Simulation summary

Compound & Symmetry & Case & Method & Theoretical band gap [eV] \\
\hline
In₂Te & P6₃/mmc, #194 & - & LDA+SOC & 0.00 \\
LiH₃O₂ & C2/m, #12 & +1.5% biaxial strain in the (001) plane & r2SCAN-L & 5.12 \\
SrSb₄ & P2₁/c, #14 & - & HSE03 & 0.65 \\
C₃HClTe₃ & P2₁/c, #14 & - & DSH & 1.87 \\
calcium sulfite & P2₁/c, #14 & - & GW (G0W0 from PBEsol) & 7.38 \\
Cd₄MgHgSe₄Te₂ & Pmm2, #25 & at 3 GPa & r2SCAN0+SOC & 1.99 \\
CsAgO2 & Pmmm & - & evGW@r2SCAN & 3.09 \\
MgCePd₂P₂ & P3̄m1, #164 & on the lattice of MgCeNi2P2 & HSE06 & 0.39 \\
bcc SF6 & Im-3m & at 8 GPa & LC-ωPBE & 15.61 \\
CoAu₂CuSn₂ & C2/m, #12 & - & LDA & 0.00 \\
Ca₃HgO & Pm3̄m, #221 & on the lattice of Ca3ZnO & PBEsol & 0.00 \\
AuNi₃Sn₃ & Cm, #8 & - & AM05 & 0.00 \\
Pd₅AuBi & P4/mmm, #123 & - & HSE06 & 0.00 \\
MnTeS2 & R-3m & -1% biaxial strain in the (0001) plane & HSE06 & 0.00 \\
Y₅ScAl₂O₂ & Amm2, #38 & - & PBEsol & 0.00 \\
Ag7Ge & Fm-3m & -0.5% biaxial strain in the (001) plane & HSE06 & 0.00 \\